Calculated properties

r²SCAN run on monoclinic ScYK2O4 (C2/m), window: 50 140 finished: frequency of the most intense IR-active phonon from 50 to 140 cm⁻¹ = 117 cm-1, band strength A of the most intense infrared absorption within 50–140 cm⁻¹ = 4 km/mol per formula unit, integrated infrared intensity per unit volume over the 50–140 cm⁻¹ region = 0.06 km/mol per Å³, fraction of the full-spectrum IR intensity in the strongest line between 50 and 140 cm⁻¹ = 0.0 %, maximum phonon frequency ω_max at the Gamma point (no NAC) = 523 cm-1